ordered GeZr$_{0.5}$Ti$_{0.5}$O$_{3}$ (I4mm) was studied in DFT (PBE), where its harmonic mean of the directional hole effective masses equals 0.653 m0.

Mn$_{6}$IrNiN$_{2}$ (P4/mmm) was studied in DFT (r2SCAN) (remark: without LO-TO splitting), where its highest phonon wavenumber at q = 0 (without LO–TO splitting) equals 745 cm^-1.

TaWN2 (Imm2) was studied in DFT (PBE), where its lattice parameter a equals 2.924 Å, its cell parameter along the b axis equals 5.777 Å, its c equals 5.041 Å, its D$_{calc}$ equals 15.32 g cm⁻³ and its mean distance to the closest neighbouring atom equals 2.207 Å.

fcc Fe (Fm$\bar{3}$m) was studied in DFT (PBE) (remark: not the ground state), where its mean Fermi velocity ⟨v$_{F}$⟩ equals 3.755 10⁵ m/s, its spin polarization near the Fermi level equals 15.23 %, its Hill-averaged shear modulus G$_{H}$ equals 139.2 GPa, its aggregate Young's modulus Y (VRH) equals 342.2 GPa, its C$_{11}$ equals 334.8 GPa and its C$_{12}$ equals 148.1 GPa. Experimentally, it has a Young's modulus of 120 GPa (austenite (fcc), 1185 K, dynamic technique), a C11 of 154 GPa (fcc, 1428 K) and a C12 of 122 GPa (fcc, 1428 K). Experimentally, Fe (Im-3m) has a shear modulus of 82 GPa (polycrystal, electrolytic).